Computed values

PW91 run on tetragonal Ti2HgN2 (P4mm, No. 99), at 10 GPa finished: D(E) averaged from about 0.2 eV below to about 0.2 eV above EF = 0.408 states/eV per atom
revPBE run on NbWIr6 (P-6m2), +2% uniaxial strain along [0001], other dimensions held finished: D(E) averaged from about 0.2 eV below to about 0.2 eV above EF = 0.476 states/eV per atom
r2SCAN meta-GGA run on monoclinic Ni3Sn4 (C2/m, No. 12) finished: D(E) averaged from about 0.2 eV below to about 0.2 eV above EF = 0.377 states/eV per atom
DFT (PBE) run on tetragonal HfWO4 (I-4m2, No. 119) finished: D(E) averaged from about 0.2 eV below to about 0.2 eV above EF = 0.472 states/eV per atom
DFT-LDA run on orthorhombic HfTiGe2 (Pmma, No. 51), +0.75% biaxial strain in the (001) plane finished: D(E) averaged from about 0.2 eV below to about 0.2 eV above EF = 0.458 states/eV per atom, ΔE vs. the undeformed cell = 1.673 meV per atom, average in-plane stress (tensile positive) = 1.922 GPa
DFT (PBE) run on Sn5C3Ge2 (Imm2) (remark: doubtful) finished: D(E) averaged from about 0.2 eV below to about 0.2 eV above EF = 0.083 states/eV per atom
r2SCAN meta-GGA run on tetragonal Sr2TiNbO6 (P4/mmm, No. 123) finished: D(E) averaged from about 0.2 eV below to about 0.2 eV above EF = 0.219 states/eV per atom
PW91 run on tetragonal LaMnPb2 (I4/mmm, No. 139) (remark: not the ground state) finished: D(E) averaged from about 0.2 eV below to about 0.2 eV above EF = 0.804 states/eV per atom, spin polarisation near the Fermi level = -19.23 %, largest atomic spin magnetic moment = 3.840 μ_B
DFT (PBEsol) run on cubic CoTi (Pm-3m, No. 221), on the lattice of CoFe (remark: doubtful) finished: D(E) averaged from about 0.2 eV below to about 0.2 eV above EF = 1.185 states/eV per atom
DFT (PBEsol) run on TaNb3As2P2 (Cm), +2% biaxial strain in the (001) plane (remark: doubtful) finished: D(E) averaged from about 0.2 eV below to about 0.2 eV above EF = 0.163 states/eV per atom
DFT (PBE) run on IrO2, sheet finished: D(E) averaged from about 0.2 eV below to about 0.2 eV above EF = 0.883 states/eV per atom, average in-plane Young's modulus of the sheet = 130.7 N/m
r2SCAN meta-GGA run on tetragonal Mn3Ag2Cu5 (P4/mmm, No. 123), +1.6% biaxial strain in the (001) plane finished: D(E) averaged from about 0.2 eV below to about 0.2 eV above EF = 0.400 states/eV per atom, spin polarisation near the Fermi level = -22.23 %, largest atomic spin magnetic moment = 3.727 μ_B